We ran r2SCAN on r2SCAN+rVV10 geometries on a slab model of the tetragonal Hf0.5Zr0.5O2 (110) surface (P42/nmc, free-standing, 6 cation layers) (indexed on a 3.6 × 3.6 × 5.2 Å cell, Hf and Zr in alternate planes, with 1 × (O replaced by NH) on each face per 26 Å² cell) (remark: not checked against measurements; the bare film is only metastable; it may have no barrier to the lower form; only metastable) and found that its energy change from the bare film (per O replaced by NH, taking up NH3 and giving off H2O, negative if favorable) is 0.912 eV.